{"formula": "Si_2Ge≡Ge• dangling bond with added F, near the SiO2/relaxed Si0.5Ge0.5(001) interface", "case": "1.4 Å into the Si0.5Ge0.5 from interface 1", "xc": "HISS", "remark": "one site in one model; the site was built around H, so may be tight; a lower structure may be missing; not checked against measurements", "defect passivation energy with a reservoir of F2 molecules and a mid-gap Fermi level in Si0.5Ge0.5 (negative for an exothermic reaction) [eV]": -3.97, "reaction energy of passivation by HF with 1/2 H2 released (negative if exothermic), EF at mid-gap of Si0.5Ge0.5 [eV]": -0.93}
{"formula": "oxygen-vacancy–fluorine complex near the interface of an amorphous HfO2 film on amorphous Al2O3", "case": "0.9 Å into the amorphous HfO2 from interface 1", "xc": "DFT (r2SCAN)", "remark": "one site in one model; the defect moves or rebonds away from this site; a lower structure may be missing; not checked against measurements", "ΔE_pass relative to F2 molecules, EF at mid-gap of a-HfO2 (negative = exothermic) [eV]": -4.67, "E_reaction (passivation by HF, −1/2 H2) at EF = E_midgap of a-HfO2, negative for exothermic [eV]": -1.86}